| crystal | space group | system | method | result |
|---|---|---|---|---|
| Ti₂OsPtSb₂ | I4̄2d, no. 122 | - | r²SCAN | mean electron effective mass 0.81 electron masses |
| YPdAl₃ | Pnma, no. 62 | - | r²SCAN | interband ε2 (0.5 eV) 65; interband ε2 (0.75 eV) 43; interband ε2 (1 eV) 28; interband ε2 (1.25 eV) 24; interband ε2 (1.5 eV) 21; interband ε2 (2 eV) 21 |
| Mg₁₄AlSi | P6̄m2, no. 187 | - | r²SCAN | formation energy 0.0 eV per atom |
| SrPt₂Al | R3̄m, no. 166 | - | r²SCAN | bulk modulus 120 GPa |
| C₁₀H₁₂N₄O₅S₂Zn | C2/c, no. 15 | - | r²SCAN+rVV10 | distance to the next valence band 0.00 eV |
| Rb3K4O2I3 | Immm | - | r²SCAN+rVV10 | electron mass (along b) 0.32 m_e; electron mass (along a) 0.38 m_e; electron mass (along c) 0.39 m_e |
| PdPt₂P | Cmcm, no. 63 | - | r²SCAN | volume 15 Å³ per atom |
| Ta3Nb2Ir | Cmmm | - | r²SCAN | elastic constant (C44) 98.1 GPa; elastic constant (C55) 93.2 GPa; elastic constant (C66) 84.6 GPa |
| NbTe₂ | P6₃/mmc, no. 194 | - | r²SCAN+rVV10 | states at Fermi level with spin-orbit coupling 0.36 per eV per atom |
| Ba₄Au₃ | R3̄m, no. 166 | - | r²SCAN | mean Bader charge (Ba) 1.13 e; mean Bader charge (Au) -1.51 e |
| C₈H₁₄N₂O₇S₂ | P2/c, no. 13 | - | r²SCAN+rVV10 | formation energy -0.4 eV per atom |
| Ca₂YMoO₆ | C2/m, no. 12 | - | r²SCAN+U shifted to the HSE06 gap | calculated onset above band gap 1.08 eV; onset of direct absorption at 10 per μm 3.38 eV; direct absorption at 589 nm 0.66 per μm; efficiency of an ideal solar cell 0.5 μm thick by direct absorption 8.4 % |
| Ra₂CeIrO₆ | Fm3̄m, no. 225 | Ir-193 Mossbauer data | r²SCAN | isomer shift against Ir metal (Ir) -0.94 mm/s; quadrupole splitting (Ir) 0.00 mm/s |
| CrNiB3 | Cmcm | - | r²SCAN | elastic constant (C44) 171 GPa; elastic constant (C55) 140 GPa; elastic constant (C66) 146 GPa |
| Y₈GaAl₂ | C2/m, no. 12 | - | r²SCAN | nearest neighbours (Y–Ga) 2.98 Å; nearest neighbours (Y–Al) 3.09 Å |
| LaHfNi2Al4 | Amm2 | - | r²SCAN | resistivity times mean free path along worst axis 40.5 ×10⁻¹⁶ Ω m² |
| Y₃Fe₈Ni | R3̄m, no. 166 | - | r²SCAN | mean Bader basin volume (Y) 15.1 Å³; mean Bader basin volume (Fe) 15.6 Å³; mean Bader basin volume (Ni) 17.4 Å³ |
| V₃Rh₄Ge | P2₁, no. 4 | - | r²SCAN | states at the Fermi level per eV per atom of its element (V 3d) 0.55; states at the Fermi level per eV per atom of its element (Rh 4d) 0.17; states at the Fermi level per eV per atom of its element (Ge 4s) 0.015; states at the Fermi level per eV per atom of its element (Ge 4p) 0.055 |
| VMnSb | F4̄3m, no. 216 | - | r²SCAN | magnetisation 0.19 T; spin polarisation at Fermi level -75 % |
| Ba2Cu(OH)6 | P21/c | - | r²SCAN+U | electrons per atom (filled shells, Ba 5p) 5.9; band centre from the valence band top (filled shells, Ba 5p) -10.71 eV; electrons per atom (filled shells, Cu 3d) 9.2; band centre from the valence band top (filled shells, Cu 3d) -3.18 eV; electrons per atom (filled shells, O 2p) 5.2; band centre from the valence band top (filled shells, O 2p) -2.69 eV |
| TaNiPd | Cmcm | - | r²SCAN | elastic constant (C11) 238 GPa; elastic constant (C12) 224 GPa; elastic constant (C13) 174 GPa; elastic constant (C22) 342 GPa; elastic constant (C23) 146 GPa; elastic constant (C33) 386 GPa |
| La₅Fe₂Te₂ | Cmce, no. 64 | - | r²SCAN+rVV10 | calculated band gap with spin-orbit coupling 0.00 eV |
| CuHgPu₂O₈ | Pm, no. 6 | - | HSE06 | calculated band gap 2.4 eV |
| La₂Ag₁₂Al₅ | R3̄m, no. 166 | - | r²SCAN | states at the Fermi level 0.43 per eV per atom |
| LaAgInGa₂ | I4̄m2, no. 119 | - | r²SCAN | electrons per atom (filled shells, La 5d) 2.1; band centre from the Fermi level (filled shells, La 5d) -2.18 eV; electrons per atom (filled shells, La 4f) 0.1; band centre from the Fermi level (filled shells, La 4f) -1.56 eV; electrons per atom (filled shells, Ag 4d) 9.7; band centre from the Fermi level (filled shells, Ag 4d) -5.19 eV |
| C15H13AgN8O3 | P-1 | - | r²SCAN+rVV10 | electron density of states mass 5.3 m_e; effective density of conduction states at 300 K 3.1e+20 per cm³; distance to the next conduction band 0.03 eV; hole density of states mass 17 m_e; effective density of valence states at 300 K 1.7e+21 per cm³; distance to the next valence band 0.00 eV |
| AgCuBrCl₂ | P1̄, no. 2 | - | HSE06 | calculated least direct gap 2.03 eV |
| ZnF₃ | Pm3̄m, no. 221 | - | r²SCAN | volume 14 Å³ per atom |
| C₈H₈N₄S | P1̄, no. 2 | - | r²SCAN+rVV10 | energy above hull 235 meV/atom; cohesive energy 4.86 eV/atom; density 1.60 g/cm³ |
| Sc₃AgO | Cmcm, no. 63 | - | r²SCAN | field gradient Vzz (Ag) 9.06 ×10²¹ V/m²; field gradient's asymmetry (Ag) 0.69; field gradient Vzz (O) 1.11 ×10²¹ V/m²; field gradient's asymmetry (O) 0.17; quadrupole coupling size (O) 0.689 MHz; highest NQR line (O) 0.205 MHz |
| BaLaMg₆ | Amm2, no. 38 | - | r²SCAN | volume 30 Å³ per atom |
| ZnHf₄N₃ | P6₃/mmc, no. 194 | - | r²SCAN | states at the Fermi level 0.32 per eV per atom |